Ti(CH3)Cl3 adsorbed on Al-terminated γ-TiAl(110) precovered with 19.0 Ti per nm² (1.37 nm² cell) was studied in rev-vdW-DF2 (remark: the surface itself rearranges; the layer rearranges into a lower form than its reference; an adsorbed state may be short-lived; it may split as it lands), where its shortest bond from adsorbate Ti to surface Ti equals 2.62 Å, its shortest bond from adsorbate C to surface Ti equals 2.32 Å, its shortest bond from adsorbate H to surface Ti equals 2.12 Å, its shortest bond from adsorbate Cl to surface Ti equals 2.43 Å, its Ti-C bond length within the adsorbate equals 2.43 Å and its longest C-H bond length within the adsorbate equals 1.13 Å.